Calculated properties

TaSrO₃ (space group I4/mcm)
functional: DFT-r2SCAN
density: 8.04 g/cm³
energy above competing phases: 73 meV/atom
cohesive energy: 6.78 eV/atom
states at Fermi level: 0.22 per eV per atom

Mo₆Zn₅K₄O₂₅ (space group R3)
functional: DFT-r2SCAN
calculated band gap: 3.65 eV